| compound | symmetry | case | theory | volume [Å³/atom] |
|---|---|---|---|---|
| CuGe₂As₃ | Cc, no. 9 | at 1.5 GPa | SOGGA | 21 |
| AgCrTeF₂ | P4/mmm, no. 123 | parallel spin configuration | DFT (PBEsol) | 17 |
| Zr₅WZn₂ | I4/mmm, no. 139 | (110) plane strained biaxially by -2% | DFT (PBEsol) | 19 |
| Sn₆Se₅Te | P3̄m1, no. 164 | - | DFT (r2SCAN) | 28 |
| C₂As₂F₁₂N₂Te₄ | P2₁/c, no. 14 | at 2 GPa | rVV10 | 17 |
| MgHg₂ZnSe₄ | C2, no. 5 | - | DFT (PBEsol) | 26 |
| LuCu6Se8 | Fm-3m | - | hybrid DFT (HSE06) | 26 |
| FeCoPt₅ | R3m, no. 160 | +1% strain applied along the [0001] axis | DFT (PBEsol) | 14 |